Task: estimate the PBEsol result for RbSmO2 (space group R-3m) (-1.5% uniaxial strain along [0001]).
Answer: density of electronic states g(E) within roughly 0.2 eV on either side of the Fermi level 1.595 states/eV per atom, ⟨vF⟩ 0.527 10⁵ m/s, spin polarisation of the electronic states near the Fermi level 100 %, largest on-site spin moment 5.033 μ_B, ΔE vs. the undeformed cell 1.593 meV atom⁻¹ and uniaxial stress (tension positive) -1.737 GPa